DFT results

Formula; Space group; System; Method; Remark; Result
interstitial Mn in fluorinated silica glass (SiOF) containing 7% F; -; q = +2 e, Fermi level in mid-gap, arithmetic mean over the global-minimum sites of the cells; PBEsol on r²SCAN geometries; "not checked against measurements; the glass is a bond-switching model"; "solution energy with bulk manganese as the reference state 3.30 eV; insertion energy relative to an isolated Mn atom -1.25 eV"
molybdenum interstitial in amorphous MgAl2O4; -; total cell charge 0, mean over cells of the lowest-energy site; r²SCAN+rVV10 on r²SCAN geometries; "not checked against measurements; a learned potential made the glass"; "solution energy with bulk molybdenum as the reference state 5.26 eV; insertion energy relative to an isolated Mo atom -0.73 eV"
cubic CoSi; P213, #198; N at a vacancy trap on the Si sublattice, N uptake from NH3 with H2 evolution, at a site bordered by 3 Co, counting the cost of creating the vacancy by moving one Si to its elemental phase; r²SCAN+rVV10 on rescaled r²SCAN geometries; not checked against measurements; "dissolution energy neglecting zero-point vibrations 4.91 eV; solution energy E_sol with r²SCAN ZPE 4.48 eV"
BSG (Si30B8O72, B:Si = 4:15); -; one N2 molecule, most stable location in one simulation box, center-to-nearest-atom distance in undisturbed glass: 3.4 Å, shortest contact: N···O 3.21 Å; r²SCAN+rVV10; "not checked against measurements; the glass is a bond-switching model"; "ΔE_sol (free gas → dissolved state, negative if exothermic) -0.28 eV; ΔZPE of dissolution 0.01 eV"
hexagonal ZrB2; P6/mmm, #191; tantalum substituting for zirconium (Ta(Zr)); PBEsol on r²SCAN geometries; "not checked against measurements; may not be converged with the cell's size"; solution energy of Ta relative to bulk Ta and bulk Zr 0.90 eV
IrO2; P42/mnm; Fe on O's site; r²SCAN; not checked against measurements; heat of solution of iron (references: bulk Fe, O2) 4.25 eV
single Pt atom inserted into an amorphous SiCN:H network with 39 at.% H; -; q = -1 e, Fermi level in mid-gap, arithmetic mean over the global-minimum sites of the cells; r²SCAN; "not checked against measurements; the glass is a bond-switching model"; "solution energy with bulk platinum as the reference state 1.64 eV; insertion energy relative to an isolated Pt atom -4.02 eV"
tetragonal WSi2; I4/mmm, #139; calcium substituting for silicon (Ca(Si)); optB86b-vdW on r²SCAN geometries; "not checked against measurements; may not be converged with the cell's size"; solution energy of Ca relative to bulk Ca and bulk Si 3.33 eV
GeS2 (amorphous); -; one H2O molecule, most stable location in one simulation box, center-to-nearest-atom distance in undisturbed glass: 2.37 Å, shortest contact: O···Ge 2.00 Å; r²SCAN+rVV10; "not checked against measurements; a learned potential made the glass; bonds of the glass change"; "ΔE_sol (free gas → dissolved state, negative if exothermic) -0.63 eV; ΔZPE of dissolution 0.09 eV"
GeSe2 (amorphous); -; one CO molecule, most stable location in one simulation box, center-to-nearest-atom distance in undisturbed glass: 3.29 Å, shortest contact: C···Se 3.41 Å; r²SCAN+rVV10; "not checked against measurements; a learned potential made the glass"; "ΔE_sol (free gas → dissolved state, negative if exothermic) -0.25 eV; ΔZPE of dissolution 0.03 eV"
RuSi; Pm-3m; Os on Si's site; RPBE on r²SCAN geometries; "not checked against measurements; may not be converged with the cell's size"; solution energy of Os relative to bulk Os and bulk Si 3.86 eV
cubic HfC; Fm-3m, #225; platinum substituting for hafnium (Pt(Hf)); optB86b-vdW on r²SCAN geometries; not checked against measurements; solution energy of Pt relative to bulk Pt and bulk Hf 5.09 eV
cubic AuAl2; Fm-3m, #225; S at a vacancy trap on the Al sublattice, S coordinated by 4 Au and 6 Al, vacancy formation energy included, S from H2S releasing H2, removed Al referenced to elemental Al; r²SCAN+rVV10 on rescaled r²SCAN geometries; not checked against measurements; "dissolution energy neglecting zero-point vibrations 1.66 eV; solution energy E_sol with r²SCAN ZPE 1.55 eV"
germanium interstitial in amorphous Ti37Al27C36; -; atom relaxed after insertion at the largest voids, unweighted mean over sites; r²SCAN; "not checked against measurements; a learned potential made the glass; an estimate, as the glass settled further at some sites"; solution energy with bulk germanium as the reference state 0.57 eV
orthorhombic NiSi; Pnma, #62; scandium substituting for silicon (Sc(Si)); r²SCAN; not checked against measurements; solution energy of Sc relative to bulk Sc and bulk Si 0.09 eV
Ni3Si; Pm-3m; Br trapped at a vacancy of Ni, Br next to 11 Ni and 1 Si, one Si atom moved from its own site to a site of Ni, including the vacancy's formation, Br taken from Br2 gas, removed Ni referred to the pure element; PBEsol on rescaled r²SCAN geometries; not checked against measurements; "dissolution energy neglecting zero-point vibrations 4.40 eV; solution energy E_sol with r²SCAN ZPE 4.41 eV"